CaLuGaSi (Amm2)
functional: PET-MAD-S 1.6 (machine-learned potential)
lowest zone-center optical phonon frequency (negative if imaginary): 93.02 cm⁻¹